Computed values

## AlN(10-10), with one NH2 on each top Al and one H on each top N, band of the umbrella of CH3 bonded to Si (3 modes per cell) at the reacting site after the step N-H* + SiMe3(NMe2) → N-SiMe3* + HNMe2, 0.9 nm² cell
DFT-PBEsol results
remark: the product may have lower forms
intensity-weighted ⟨ν̃_harm⟩: 1204 cm⁻¹

## Ge(100)-(2×1), with one H on each dimer atom, band of the umbrella of CH3 bonded to C (mixed with the wag of CH2 bonded to C and N; 3 modes per cell) at the reacting site after the step Ge-H* + Hf(NEtMe)4 → Ge-Hf(NEtMe)3* + HNEtMe, 1.3 nm² cell
r²SCAN+rVV10 results
remark: the product may have lower forms
intensity-weighted ⟨ν̃_harm⟩: 1395 cm⁻¹

## gallium monoarsenide (GaAs), N_As, charge 0, Td symmetry, local vibrational mode: the only one, 3-fold degenerate
HSE06 at r²SCAN's lattice results
ω_harm (64-site cell, 1 k-point): 460 cm⁻¹

## gaseous HfHF⁻, doublet, anion of: fluorohydridohafnium
ωB97X-D3(BJ) results
harmonic vibrational frequency of mode 1 of 3 (ascending order): 215 cm⁻¹
harmonic vibrational frequency of mode 2 of 3 (ascending order): 556 cm⁻¹
harmonic vibrational frequency of mode 3 of 3 (ascending order): 1384 cm⁻¹